DFT results

Sc4MgCo3 (space group P4/mmm) was studied in r2SCAN, where its elastic stiffness C11 equals 168 GPa, its elastic stiffness C12 equals 34.1 GPa, its elastic stiffness C13 equals 44.3 GPa, its elastic stiffness C33 equals 112 GPa, its elastic stiffness C44 equals 57.1 GPa and its elastic stiffness C66 equals 47.1 GPa.

Within r2SCAN, Ta2WMo3 (space group Cmmm) is found to have a ⟨V_Bader⟩(Ta) of 15.2 Å³, a ⟨V_Bader⟩(W) of 17.3 Å³ and a ⟨V_Bader⟩(Mo) of 16.8 Å³.